First-principles data

| formula | system | theory | result |
|---|---|---|---|
| gas-phase oxidative addition Ir(MeCp) + SiH2Cl2 → Ir(SiH2Cl)(MeCp)Cl | - | ωB97X-D3(BJ) | Si···Cl separation in the product after cleavage of this bond 3.15 angstrom; residual Si···Cl Mayer bond order in the product after cleavage of that bond 0.05; r_Ir–Si (new bond, product geometry) 2.34 angstrom; Mayer bond order between the newly bonded Ir and Si atoms in the product 0.98; r_Ir–Cl (new bond, product geometry) 2.26 angstrom; Mayer bond order between the newly bonded Ir and Cl atoms in the product 0.91 |
| homogeneous gas-phase protolytic reaction between SiCl4 and H2O producing SiCl3OH and HCl | - | ωB97X-D3(BJ) | length of the first reactant's silicon–chlorine bond undergoing reaction 2.02 angstrom; Si-Cl Mayer BO (reacting bond, reactant 1) 1.25; Hirshfeld partial charge on the Si atom of the first reactant 0.34 e; second reactant's reacting H–O bond length 0.96 angstrom; H-O Mayer BO (reacting bond, reactant 2) 1.00 |
| ligand redistribution CrO2Cl2(g) + Si2H6(g) → CrH(O)2Cl(g) + SiH3SiH2Cl(g) | - | ωB97X-D3(BJ) | Si-Cl distance (new bond, second product) 2.06 angstrom; Mayer bond order of the new Si-Cl bond in the second product 1.11; Hirshfeld net atomic charge on the silicon atom at the site of reaction in the second product 0.25 e |
| ligand redistribution SiHCl3(g) + Si2H6(g) → SiH2Cl2(g) + SiH3SiH2Cl(g) | - | ωB97X-D3(BJ) | length of the first reactant's silicon–chlorine bond undergoing reaction 2.03 angstrom; Si-Cl Mayer BO (reacting bond, reactant 1) 1.22; Hirshfeld partial charge on the Si atom of the first reactant 0.35 e; second reactant's reacting Si–H bond length 1.49 angstrom; Si-H Mayer BO (reacting bond, reactant 2) 0.95; q_Hirshfeld(Si) at the reaction site in reactant 2 0.2 e |
| transition state for SiCl(CH3)3 + Si(NH2)(OSiH3)3 → Si(CH3)3(NH2) + SiCl(OSiH3)3 in the gas phase | singlet path, step 2 of 2; second reactant: a molecular model of an amino group on oxide; surface modeled: silicon oxynitride | ωB97X-D3(BJ) | interatomic distance R(Si-Cl) for the bond cleaved during the reaction 3.73 angstrom; bond order (Mayer) of the Si–Cl bond broken on going from reactants to products 0.03; interatomic distance R(Si-N) for the bond cleaved during the reaction 1.84 angstrom; bond order (Mayer) of the Si–N bond broken on going from reactants to products 0.85; r(Si–N) for the bond made in the reaction 1.85 angstrom; Mayer bond order of the Si–N bond formed in the reaction 0.84 |
| transition state of the gas-phase reaction MoOF4 + SiCl(OSiH3)3 → Mo(OSi(OSiH3)3)ClF4 | singlet path; second reactant: a molecular model of a chloride; surface modeled: silica | ωB97X-D3(BJ) | length of the breaking Si–Cl bond 2.44 angstrom; Mayer bond order of the scissile silicon–chlorine bond 0.47; length of the forming Mo–Cl bond 2.46 angstrom; Mayer bond order of the incipient Mo···Cl bond 0.72; length of the forming Si–O bond 1.87 angstrom; Mayer bond order of the incipient Si···O bond 0.63 |
| gas-phase [SiCl(CH3)3···Si(NH2)4]‡ transition state en route to Si(CH3)3(NHSi(NH2)3) + HCl | singlet path, step 1 of 2; second reactant: a molecular model of an amino group; surface modeled: silicon nitride | ωB97X-D3(BJ) | interatomic distance R(Si-Cl) for the bond cleaved during the reaction 2.32 angstrom; bond order (Mayer) of the Si–Cl bond broken on going from reactants to products 0.73; interatomic distance R(H-N) for the bond cleaved during the reaction 1.02 angstrom; bond order (Mayer) of the H–N bond broken on going from reactants to products 0.91; r(Si–N) for the bond made in the reaction 2.07 angstrom; Mayer bond order of the Si–N bond formed in the reaction 0.61 |
| gas-phase reaction SiCl3(CH2CH2CH3) + cyclo[OSiH2OSiH2OSiH2] → SiCl2(CH2CH2CH3)(OSiH2OSiH2OSiH2Cl) | second reactant: a molecular model of a siloxane ring of three Si; surface modeled: silica | ωB97X-D3(BJ) | length of the first reactant's silicon–chlorine bond undergoing reaction 2.04 angstrom; Si-Cl Mayer BO (reacting bond, reactant 1) 1.20; Hirshfeld partial charge on the Si atom of the first reactant 0.36 e; second reactant's reacting Si–O bond length 1.64 angstrom; Si-O Mayer BO (reacting bond, reactant 2) 1.11; q_Hirshfeld(Si) at the reaction site in reactant 2 0.51 e |
| transition state of the gas-phase ligand exchange SiCl4 + SiH2Cl2 → SiHCl3 + SiHCl3 | S = 0 pathway | ωB97X-D3(BJ) | length of the forming Si–Cl bond 2.22 angstrom; Mayer bond order of the incipient Si···Cl bond 0.76 |
| intermediate in the aqueous cleavage of the Si-Cl bond of Si(OSiH3)3-Cl (a cluster model of SiO2 with leftover Cl) by acid hydrolysis with H3O⁺ | 3 further explicit waters, etchant at 1 mol/L, associative path; at this point: adduct | B3LYP-D4/C-PCM | length of the Si–Cl bond to the leaving group 2.304 angstrom |
| the transition state of the gas-phase ligand exchange MoCl4 + SiH(CH3)3 → MoHCl3 + SiCl(CH3)3 | triplet path | ωB97X-D3(BJ) | length of the forming Si–Cl bond 2.38 angstrom; Mayer bond order of the incipient Si···Cl bond 0.54 |
| gaseous SiCl(OMe)3 | name: chlorotrimethoxysilane | ωB97X-D3(BJ) | interatomic distance d(Si-Cl) 2.061 angstrom; center-to-ligand Si-O separation 1.617 angstrom; Cl–Si–O interatomic angle 109 deg; O-Si-O bond angle 110 deg |
| transition state of the gas-phase oxidative addition Ru(dmbd)(CO)2 + SiH2Cl2 → Ru(SiH2Cl)(dmbd)Cl(CO)2 | singlet path; dmbd: 2,3-dimethylbutadiene | ωB97X-D3(BJ) | length of the breaking Si–Cl bond 2.15 angstrom; Mayer bond order of the scissile silicon–chlorine bond 0.89; length of the forming Ru–Si bond 2.79 angstrom; Mayer bond order of the incipient Ru···Si bond 0.29; length of the forming Ru–Cl bond 2.49 angstrom; Mayer bond order of the incipient Ru···Cl bond 0.43 |
| the reactant complex of the gas-phase ligand exchange CuCl + SiH2I2 → CuI + SiH2ClI | singlet | ωB97X-D3(BJ) | r(Si–Cl) for the bond made in the reaction 3.99 angstrom; Mayer bond order of the Si–Cl bond formed in the reaction 0.03 |
| prereaction adduct in the vapor-phase silylation RuCl2(CO)3 + Si2H6 → Ru(SiH3)Cl(CO)3 + SiH3Cl | multiplicity = 1 | ωB97X-D3(BJ) | r(Si–Cl) for the bond made in the reaction 3.22 angstrom; Mayer bond order of the Si–Cl bond formed in the reaction 0.06 |
| TS of the ligand exchange InCl3(g) + Si2H6(g) → InHCl2(g) + SiH3SiH2Cl(g) | S = 0 pathway | ωB97X-D3(BJ) | length of the forming Si–Cl bond 2.43 angstrom; Mayer bond order of the incipient Si···Cl bond 0.58 |